Computed values

crystal, symmetry, case, method, remark, result
Mg3ZnO4, P4/mmm, "Zn vacancy, in the growth that favours it most", r2SCAN with HSE06 band edges, further charges may be stable, "formation energy (charge +2, Fermi level at VBM) 4.28 eV; formation energy (charge -1, Fermi level at VBM) 3.78 eV; formation energy (charge -2, Fermi level at VBM) 4.78 eV"
Ca3Ti2O7, Cmc21, "interstitial Ca, in the growth that favours it most", r2SCAN with HSE06 band edges, further charges may be stable, "formation energy (charge +2, Fermi level at VBM) -4.44 eV"
CaGa2P2, "P6_3/mmc, No. 194", "O at the P position (OP), at the chemical potential limit most favorable to the defect", r2SCAN with HSE06 band edges, further charges may be stable, "formation energy (charge +1, Fermi level at VBM) 2.69 eV; formation energy (charge 0, Fermi level at VBM) 2.51 eV; formation energy (charge -1, Fermi level at VBM) 2.52 eV; formation energy (charge -3, Fermi level at VBM) 3.17 eV"
ZnInAsTe, "R3m, No. 160", "Eu at the In position (EuIn), at the chemical potential limit most favorable to the defect", r2SCAN+rVV10 with HSE06 band edges, further charges may be stable, "formation energy (charge 0, Fermi level at VBM) 2.34 eV; formation energy (charge -1, Fermi level at VBM) 3.07 eV"